| Formula | Space group | Case | Theory | Result |
|---|---|---|---|---|
| NaTbO2 | I41/amd | - | DFT-r2SCAN | volume 14 Å³/atom |
| tantalum sulfide TaS | P6₃/mmc | - | r²SCAN+rVV10 | formation energy -0.8 eV/atom |
| zirconium titanium nitride Zr₂TiN₂ | C2/m | (101)-oriented surface | r²SCAN+rVV10 | work function 2.7 eV |
| Pb₄(CO₃)Br₆·H₂O | P2₁/m | - | r²SCAN+rVV10 | formation energy -1.2 eV/atom |